With r2SCAN, we obtain for orthorhombic RbScOSe in Pmm2, No. 25 (remark: doubtful) an orientationally averaged effective hole mass (harmonic average) of 0.562 mₑ.
With PET-OMat-S (machine-learned potential), we obtain for trigonal ordered MnS0.5Se0.5 in P3m1, No. 156 (remark: not the ground state) a C44 of 16.06 GPa, a Poisson's ratio ν_H in the Hill approximation of 0.344, a polycrystalline longitudinal sound velocity of 4.476 km s⁻¹, a transverse acoustic velocity v_T in polycrystalline form of 2.185 km s⁻¹ and a Debye temperature from elastic constants of 252.3 K.